Q: What does r2SCAN+rVV10 give for P21/m HfS3(001) on Fm-3m Mg2Ge(110)?
A: The work of separation W_sep is 0.778 J/m^2, the shortest interatomic distance across the interface is 2.53 Å and the dipole potential step across the interface is 1.17 eV.

Q: What does r2SCAN+rVV10 with HSE06 band edges give for R-3 ZnSnF6(11-20) on P42/mnm TiO2(100)?
A: The band offset VBM(ZnSnF₆) − VBM(TiO₂) is -2.68 eV and the band offset CBM(ZnSnF₆) − CBM(TiO₂) is 0.274 eV.

Task: estimate the r2SCAN+rVV10 result for tetragonal NbP (103) on orthorhombic Sb₂S₃ (101).
Answer: shortest interatomic distance across the interface 2.48 Å and dipole potential step across the interface -0.0160 eV

Q: What does DFT-r2SCAN give for V3Pd on amorphous HfO2 (remark: a learned potential made the glass; this method failed a lab check: effective work function on HfO₂)?
A: The effective work function (EWF) is 3.92 eV.

Task: estimate the r2SCAN+rVV10 result for Pm-3m BaMoO3(110) on P21/c Pb2O3(100).
Answer: shortest interatomic distance across the interface 2.52 Å and dipole potential step across the interface -0.590 eV

Q: What does r2SCAN+rVV10 give for R3m RbIO3(11-20) on P4/nmm AcOBr(001)?
A: The work of separation W_sep is 0.368 J/m^2, the shortest interatomic distance across the interface is 2.73 Å and the dipole potential step across the interface is -1.20 eV.

Task: estimate the r2SCAN+rVV10 with HSE06 band edges result for cubic TaC (100) on cubic K₂O (111) (remark: this method failed a lab check: a barrier's change between two metals on one substrate).
Answer: n-type barrier height 2.51 eV and p-type barrier height 0.706 eV

Task: estimate the r2SCAN+rVV10 result for cubic TiC (100) on tetragonal ZnGa₂Te₄ (100).
Answer: shortest interatomic distance across the interface 3.05 Å and dipole potential step across the interface 0.150 eV

Task: estimate the r2SCAN+rVV10 result for half-Heusler LiZnP (110) on cubic BAs (110).
Answer: work of separation W_sep 1.04 J/m^2, shortest interatomic distance across the interface 1.97 Å and dipole potential step across the interface -1.56 eV

Q: What does r2SCAN+rVV10 with HSE06 band edges give for the hexagonal PrBr₃ (10-10)/trigonal Mg₄Ta₂O₉ (0001) interface (remark: 4f levels left out)?
A: The band offset VBM(PrBr₃) − VBM(Mg₄Ta₂O₉) is -0.941 eV and the band offset CBM(PrBr₃) − CBM(Mg₄Ta₂O₉) is -2.52 eV.

Q: What does r2SCAN+rVV10 with HSE06 band edges give for Fm-3m NaF(100) on P63mc CdSe(10-10), fit 2?
A: The band offset VBM(NaF) − VBM(CdSe) is -3.75 eV and the band offset CBM(NaF) − CBM(CdSe) is 3.63 eV.

Task: estimate the DFT-r2SCAN result for rhombohedral Y₂MgNi₁₆ in #160.
Answer: shear elastic modulus 79 GPa and Young's modulus 205 GPa

Task: estimate the r2SCAN+rVV10 with HSE06 band edges result for tetragonal CoPt (001) on spinel ZnRh₂O₄ (100) (remark: this method failed a lab check: a barrier's change between two metals on one substrate).
Answer: n-type barrier height 1.51 eV and p-type barrier height 1.43 eV

Task: estimate the r2SCAN+rVV10 with HSE06 band edges result for the rhombohedral MgPSe₃ (0001)/hexagonal ZnO (0001)A interface.
Answer: band offset VBM(MgPSe₃) − VBM(ZnO) 1.30 eV and band offset CBM(MgPSe₃) − CBM(ZnO) 1.78 eV

Q: What does r2SCAN+rVV10 give for NaTl-type LiGa (110) on hexagonal Pd₂Si (11-21)?
A: The work of separation W_sep is 2.14 J/m^2, the shortest interatomic distance across the interface is 2.50 Å and the work function of LiGa minus that of Pd₂Si is -1.00 eV.

Task: estimate the r2SCAN+rVV10 with HSE06 band edges result for fcc Pd (100) on cubic In₂O₃ (100) (remark: this method failed a lab check: a barrier's change between two metals on one substrate).
Answer: n-type barrier height 0.124 eV and p-type barrier height 2.48 eV

Task: estimate the r2SCAN+rVV10 with HSE06 band edges result for fcc Ni (100) on monoclinic HfS₃ (001), coincidence cell 2 (remark: this method failed a lab check: a barrier's change between two metals on one substrate).
Answer: n-type barrier height 0.247 eV and p-type barrier height 1.69 eV

Task: estimate the r2SCAN+rVV10 result for R-3c InF3(0001) on Fm-3m CaF2(111).
Answer: work of separation W_sep 0.593 J/m^2, shortest interatomic distance across the interface 2.03 Å and dipole potential step across the interface 0.638 eV

Q: What does r2SCAN+rVV10 give for P2/c InNbO4(010) on P3221 SiO2(10-10)?
A: The shortest interatomic distance across the interface is 1.69 Å.

Task: estimate the DFT-r2SCAN result for monoclinic Mn₄FeGa in #12.
Answer: atomic volume 13 A^3/atom

Task: estimate the r2SCAN+rVV10 result for rhombohedral NaYS₂ (0001) on α-Mg₃Sb₂ (0001).
Answer: work of separation W_sep 0.843 J/m^2, shortest interatomic distance across the interface 2.54 Å and dipole potential step across the interface -2.84 eV

Q: What does r2SCAN+rVV10 with HSE06 band edges give for the rhombohedral BaGeF₆ (01-12)/rhombohedral LaSb₅O₁₂ (10-14) interface?
A: The band offset VBM(BaGeF₆) − VBM(LaSb₅O₁₂) is -3.58 eV and the band offset CBM(BaGeF₆) − CBM(LaSb₅O₁₂) is 0.266 eV.

Q: What does r2SCAN+rVV10 give for cubic InP (110) on monoclinic As₂S₃ (010)?
A: The work of separation W_sep is 0.381 J/m^2, the shortest interatomic distance across the interface is 2.89 Å and the dipole potential step across the interface is 0.310 eV.

Task: estimate the r2SCAN+rVV10 result for cubic KBr (100) on cubic ErAuSn (110), coincidence cell 3.
Answer: work of separation W_sep 0.543 J/m^2, shortest interatomic distance across the interface 2.90 Å and dipole potential step across the interface -1.58 eV

Task: estimate the r2SCAN+rVV10 result for P63/mmc Al5C3N(0001) on P63/mmc MoSe2(0001), fit 2.
Answer: work of separation W_sep 0.407 J/m^2, shortest interatomic distance across the interface 3.19 Å and dipole potential step across the interface -0.273 eV

Task: estimate the r2SCAN+rVV10 with HSE06 band edges result for Im-3m W(100) on R-3m Ba3V2O8(01-12) (remark: this method failed a lab check: a barrier's change between two metals on one substrate).
Answer: n-type barrier height 0.776 eV and p-type barrier height 4.57 eV

Task: estimate the r2SCAN+rVV10 result for orthorhombic Nb₃B₄ (001) on SnSe (010) (Cmcm) (remark: this method failed a lab check: work of separation).
Answer: work of separation W_sep 2.42 J/m^2

Task: estimate the HSE06 with r2SCAN's spin-orbit shift result for InOCl on ZrSeS.
Answer: computed band gap Eg of ZrSeS 1.38 eV and computed band gap Eg of InOCl 4.25 eV

Task: estimate the r2SCAN+rVV10 with HSE06 band edges result for the rhombohedral ZnPdF₆ (0001)/rhombohedral IrF₃ (0001) interface, coincidence cell 2.
Answer: band offset VBM(ZnPdF₆) − VBM(IrF₃) -2.26 eV and band offset CBM(ZnPdF₆) − CBM(IrF₃) -1.59 eV

Task: estimate the r2SCAN+rVV10 result for I-43m Ca4Al6O13(100) on Amm2 BaTiO3(100).
Answer: work of separation W_sep 1.58 J/m^2, shortest interatomic distance across the interface 1.82 Å and dipole potential step across the interface -1.38 eV

Q: What does HSE06 with spin–orbit coupling give for In0.5Al0.5P/GaP0.5625Sb0.4375 on GaAs(001)?
A: The band offset VBM(In₀.₅Al₀.₅P) − VBM(GaP₀.₅₆₂₅Sb₀.₄₃₇₅) is -1.08 eV, the computed band gap Eg of In₀.₅Al₀.₅P is 2.20 eV and the computed band gap Eg of GaP₀.₅₆₂₅Sb₀.₄₃₇₅ is 1.34 eV.

Q: What does DFT-r2SCAN give for hexagonal CuNbTe₂ in #186 (remark: the crystal is unstable)?
A: The energy released on reaction with solid magnesium is 2.13 eV per Mg atom.